{"compound": "Pb2SnSiSb4", "space_group": "I-4", "system": "at 4.5 GPa", "method": "optB88-vdW", "theoretical band gap E_g [eV]": 0.00}
{"compound": "MgZr2ScRu2", "space_group": "I4mm", "method": "PBEsol", "theoretical band gap E_g [eV]": 0.00}